Computed values

A (110) slab of Ta2WMn (P4/mmm) (6.6 Å thick film) was studied in DFT-PBEsol, where its magnetic moment equals 0.21 μB per atom.